Calculated properties

Within PBEsol on HSE06 geometries, Si on Zr's site next to interstitial O in monoclinic ZrO2 (P21/c) (charge +1, spin 1/2, about C1 symmetry, nucleus: O with 1 O at 1.32 Å, 1 Si at 1.85 Å and 1 Zr at 2.71 Å, part of the defect and with the most spin) (remark: the sign means little, as η is near 1) is found to have a ¹⁷O C<sub>Q</sub> of 10.6 MHz. Within r2SCAN on HSE06 geometries, the (Nb<sub>Hf</sub> + Y<sub>Hf</sub>) complex in m-hafnia (charge +1, spin 1/2, about C1 symmetry, nucleus: O with 1 Nb at 1.88 Å, 1 Hf at 2.20 Å and 1 Y at 2.23 Å, 2.88 Å from the atom with the most spin) is found to have a ¹⁷O C<sub>Q</sub> of -0.65 MHz and a Voronoi atomic spin population ρ of 0.026 electrons. Within r2SCAN on HSE06 geometries, the (N<sub>O</sub> + N<sub>O</sub>) complex in θ-aluminum oxide (C2/m) (charge +1, spin 1/2, on the O site with 3 Al at a mean 1.79 Å and the O site with 3 Al at a mean 1.79 Å, about C2h symmetry, nucleus: O with 3 Al at 1.75 to 1.89 Å, 2.98 Å from the atom with the most spin, mean of 4 alike) (remark: this charge is never the stable one) is found to have a ¹⁷O C<sub>Q</sub> of 4.18 MHz and a Voronoi atomic spin population ρ of 0.012 electrons. Within r2SCAN on HSE06 geometries, Sc on Hf's site next to a vacancy of O in HfZrO4 (Pc) (polar orthorhombic phase, Hf and Zr in alternate (001) planes, charge +2, spin 1/2, on the O site with 2 Hf and 1 Zr at a mean 2.11 Å, about C1 symmetry, nucleus: O with 1 Hf at 2.06 Å, 1 Sc at 2.10 Å and 1 Zr at 2.20 Å, 2.72 Å from the atom with the most spin) (remark: the sign means little, as η is near 1) is found to have a ¹⁷O C<sub>Q</sub> of 0.95 MHz.